Computed values

Compound & Space group & System & Method & Remark & Surface energy [J/m^2] \\
\hline
Sr4BiBr5 & #12 & (010) surface, 9.2 Å thick & HSE06 & - & 0.35 \\
CaY3 & #187 & (11-20) surface, 7.2 Å thick & PBEsol & - & 0.94 \\
CaNi4Ge6 & #121 & (100) surface, 9.4 Å thick & r2SCAN+SOC & doubtful: it includes the strain energy of another functional's geometry & 1.15 \\
CsLiI2 & #71 & (100) surface, 11.7 Å thick & PET-OMat-S (machine-learned potential) & - & 0.12 \\
ZrZn2Sb & I-4m2 & (100) surface, 7.9 Å film & PET-MAD-S 1.6 (machine-learned potential) & - & 1.23 \\
Pd2Au2Ag3 & #12 & (100) surface, 8.8 Å thick & r2SCAN+SOC & doubtful: it includes the strain energy of another functional's geometry & 1.44 \\
Ir4Rh3 & #139 & (101) surface, 8.0 Å thick & r2SCAN & - & 2.87 \\
YNiGa & Pnma & (010) surface, 4.2 Å film & SevenNet-0 (machine-learned potential) & - & 1.00 \\
Ca2Ru3O8 & #12 & (110) surface, 5.0 Å thick & MACE-MPA-0 (machine-learned potential) & - & 0.97 \\
MgCdZnS3 & #186 & (10-10) surface, 10.3 Å thick & r2SCAN+SOC & doubtful: it includes the strain energy of another functional's geometry & 0.78 \\
Pt3AuSb8 & #148 & (0001) surface, 11.3 Å thick & HISS & doubtful: it includes the strain energy of another functional's geometry & 1.30 \\
La4YGa5 & P4/mmm & (110) surface, 7.8 Å film & r2SCAN & - & 1.00 \\